First-principles data

single F-for-O substitution in amorphous-phase InGaZnO4, at an O site originally bonded to Ga at 1.83 Å, Ga at 1.85 Å, Zn at 1.96 Å, Fermi level at the conduction band minimum, against ½F2 and ½O2
functional: HSE06 (relaxed in HSE06)
remark: a learned potential made the glass; not checked against measurements; one site in one model; the ion has left its site, so it's more like an interstitial near a neutral vacancy
defect formation energy E^f[X^q] for q = -1: 0.92 eV

cyclo[CH2CH2CH2CH2CH]* on Mo(321)
functional: RPBE//rev-vdW-DF2
remark: the same calculation in rev-vdW-DF2 missed its lab check
formation energy referenced to gas-phase CH4 and H2: 4.13 eV

H(ads) on Ru(0001) with 1.3 C5H4Et(ads) per nm² already present, 1.59 nm² cell
functional: r²SCAN+rVV10//rev-vdW-DF2
remark: the same calculation in rev-vdW-DF2 missed its lab check on clean surfaces
E_form (ref. H2(g)): -0.71 eV

NH2NH on the (111) surface of rhodium precovered with 9.9 fluorine atoms per nm², 1.01 nm² cell
functional: RPBE//rev-vdW-DF2
remark: the same calculation in rev-vdW-DF2 missed its lab check on clean surfaces
formation energy referenced to gas-phase NH3 and H2: 0.97 eV
change in adsorbate binding energy from the clean surface (positive = weakened, negative = strengthened): -0.53 eV

Ir(C2H4)/Ir(211)
functional: optB88-vdW//rev-vdW-DF2
remark: the same calculation in rev-vdW-DF2 missed its lab check
E_form (ref. Ir(s), CH4(g), H2(g)): 0.79 eV